DFT results

r²SCAN predicts that a neutral Mo vacancy in Ta12MoO33 in C2 (Mo-rich) has a formation energy of 12.03 eV.

r²SCAN predicts that a neutral Zr vacancy (VZr) in Hf2ZrC3 in P-3m1 (Zr-rich) has a formation energy of 8.86 eV.

r²SCAN gives a neutral As vacancy (VAs) in tantalum arsenide in I4_1md (As-rich) a formation energy of 4.46 eV.

r²SCAN predicts that a neutral N vacancy (VN) in Ti8CN7 in Fm-3m (site 4b at 0.5 0.5 0.5, N-rich) has a formation energy of 2.59 eV.

r²SCAN predicts that a neutral Cd vacancy (VCd) in Cd3ZnS4 in P-43m (Cd-rich) has a formation energy of 4.08 eV.

r²SCAN predicts that a neutral O vacancy in LiZn(CO3)(OH) in Pmn21 (site 2a at 0 0.53 0.94, O-rich) has a formation energy of 3.75 eV.

r²SCAN gives a neutral In vacancy (VIn) in Sr3In5 in Cmcm (site 4c at 0 0.84 0.25, In-rich) a formation energy of 1.51 eV.

r²SCAN predicts that a neutral O vacancy in SiO2 in Cc (site 4a at 0.46 0.33 0.31, O-rich) has a formation energy of 5.23 eV.

r²SCAN gives a neutral Ru vacancy in TiRu3O8 in Immm (site 4f at 0.26 0.5 0, Ru-rich) a formation energy of 3.57 eV.

r²SCAN gives a neutral S vacancy (VS) in B2 strontium sulfide (S-rich) a formation energy of 4.79 eV.

r²SCAN predicts that a neutral In vacancy (VIn) in Ni13In9 in C2/m (site 2b at 0 0.5 0, In-rich) (remark: ends as Ni on In's site beside a vacancy of Ni) has a formation energy of 0.70 eV.

r²SCAN predicts that a neutral Zn vacancy (VZn) in ZnTa2(P2O7)3 in P2_1/c (Zn-rich) has a formation energy of 9.27 eV.